Calculated properties

## SrCa2MoO6 (P-1)
r²SCAN results
formation energy: -2.90 eV per atom

## Bi4O5Se (Cmme)
r2SCAN+rVV10 results
formation energy: -1.18 eV per atom

## Zr2CS MAX phase (P63/mmc)
r²SCAN results
formation energy: -1.48 eV per atom

## gamma-LiBO2
rev-vdW-DF2 results
formation energy: -2.52 eV per atom
lab value: LiBO2 (P21/c): formation enthalpy = -1019.2 kJ/mol, or -2.6409 eV/atom (298.15 K)

## NaCaFe4P4 (P4/mmm)
r2SCAN+rVV10 results
formation energy: -0.58 eV per atom

## CaCo2 (Fd-3m)
r²SCAN results
formation energy: 0.18 eV per atom

## BaSn(BO3)2 (R-3c)
r²SCAN results
formation energy: -2.61 eV per atom

## ScSn2NbO6 (P-31c)
r2SCAN+rVV10 results
formation energy: -2.54 eV per atom